DFT results

* ZnO (P63mc): r²SCAN with spin–orbit coupling (remark: The undoped crystal's own electrons and holes change the coefficient by 10 μV/K or more up to 10¹⁸ per cm³ at 900 K, and the second set's often at heavier doping and lower temperature too. Those values hang on the gap, and on giving electrons and holes the same relaxation time. r2SCAN usually makes a gap too narrow. HSE06 gives these bands a gap of 2.43 eV) undoped Seebeck coefficient at 600 K -814 μV/K, undoped Seebeck coefficient at 900 K -535 μV/K
* BaNiC2 (Amm2): HSE06 with spin–orbit coupling Seebeck coefficient along a at zero doping and T = 600 K -456 μV/K, Seebeck coefficient along a at zero doping and T = 900 K -408 μV/K, thermoelectric power of the undoped crystal parallel to the b axis at 600 K 92 μV/K, thermoelectric power of the undoped crystal parallel to the b axis at 900 K 53 μV/K, intrinsic c-axis thermopower at 600 K 335 μV/K, intrinsic c-axis thermopower at 900 K 239 μV/K